Simulation summary

Sr2LaAu3 (Cmmm); r²SCAN; density of states at the Fermi level with spin-orbit coupling: 0.66 per eV per atom
SrCa3Pt8 (R3m); r²SCAN; enthalpy of formation: -1.00 eV/atom